Calculated properties

- tetragonal Pt2CuZn (P4/mmm): DFT (PBEsol) heat of formation -0.36 eV per atom
- hexagonal ScBe4B (P6/mmm): r2SCAN meta-GGA ρ_calc 2.63 g/cm³, E_compound − E_competing phases 161 meV atom⁻¹, cohesive energy (E_coh) 4.44 eV per atom, total DOS at the Fermi energy 0.15 per eV per atom